{"formula": "4H-SiC", "sg": "P63mc", "case": "interstitial N next to interstitial O, 4H polytype, charge 0, spin 1/2, about Cs symmetry, nucleus: C with 4 Si at 1.84 to 1.93 Å, 3.14 Å from the atom with the most spin, mean of 2 alike", "xc": "r2SCAN on HSE06 geometries", "remark": "this charge is never the stable one; in a test radical the isotropic part was over 25% off the all-electron value", "carbon-13 contact hyperfine coupling [MHz]": 30.0, "¹³C anisotropic hyperfine parameter b (A∥ = a + 2b) [MHz]": 4.50}